crystal	space group	case	functional	remark	result
La$_{3}$AgO$_{6}$	P2/m	-	PBEsol	without LO-TO splitting	maximum zone-center phonon frequency (no LO-TO splitting) 605 cm-1
ZrPtS$_{4}$	P2/m	under biaxial strain of +1% in the (100) plane	r²SCAN+D3(BJ)	-	direction-averaged hole mass m$_{h}$ (harmonic mean) 0.667 m0; strain-induced change in total energy 1.803 meV per atom; direction-averaged in-plane stress σ$_{ip}$ (positive for tension) 1.455 GPa
Mn2Co3NiAu2N	Fmm2	-2.25% biaxial strain in the (001) plane, other dimensions held	MACE-MPA-0 (machine-learned potential)	-	strain-induced change in total energy 14.93 meV per atom; direction-averaged in-plane stress σ$_{ip}$ (positive for tension) -9.079 GPa
Zr6SnBi2	P-62m	-	HSE06	-	density of electronic states g(E) within roughly 0.2 eV on either side of the Fermi level 0.258 states/eV per atom; Voigt–Reuss–Hill shear modulus 49.49 GPa; Hill-averaged Young's modulus 129.4 GPa; C11 182.7 GPa; C12 95.14 GPa; C13 75.17 GPa
AmOCl	P4/nmm	+1.5% uniaxial strain along [110]	PBEsol	doubtful	theoretical electronic band gap 0.00 eV
Hf2RuPt	Pmmm	-	PBEsol	doubtful: it relaxed to a cell whose proportions differ from the given one's by over 8%	formation energy from the elements -0.82 eV/atom
1T-hafnium ditelluride	P$\bar{3}$m1	-	r²SCAN+D3(BJ)	-	softest optical mode frequency at q = 0 (negative if unstable) 93.61 cm-1
Sc$_{2}$Se$_{2}$Te	Immm	-	PBEsol	-	conduction-band effective mass 0.41 m0
Zr$_{2}$Pt$_{2}$Se$_{7}$Te	P3m1	-	MS0	-	density of electronic states g(E) within roughly 0.4 eV on either side of the Fermi level 0.223 states/eV per atom
Zr$_{4}$S$_{4}$Se$_{3}$Te	P3m1	-	LDA	-	average volume per atom 22.6 Å3/atom
Ti$_{2}$Zr$_{2}$CN$_{3}$	R$\bar{3}$m	-	PBEsol	-	average volume per atom 10.8 Å3/atom
CsGaTe$_{2}$	Ama2	strained +0.75% in shear between [100] and [001]	HSE06	-	theoretical electronic band gap 2.29 eV
TaCu	Cmcm	-	HSE06	-	density of electronic states g(E) within roughly 0.2 eV on either side of the Fermi level 0.528 states/eV per atom; average Fermi velocity 4.394 10⁵ m/s; Voigt–Reuss–Hill shear modulus 47.40 GPa; Hill-averaged Young's modulus 130.2 GPa; Poisson's ratio (Voigt–Reuss–Hill average) 0.373; longitudinal wave velocity of the polycrystalline aggregate 4.163 km/s
In2Ga2PAs3	Cmm2	P1 order with 67% unlike pairs	PBEsol	-	average volume per atom 24.6 Å3/atom
CaAgTeBr	R-3m	-	r²SCAN+D3(BJ)	-	theoretical lowest direct band-gap energy E$_{dir}$ 2.239 eV
Y$_{2}$ZnSnO$_{6}$	C2/m	external pressure of 5 GPa	HSE06	-	theoretical electronic band gap 4.53 eV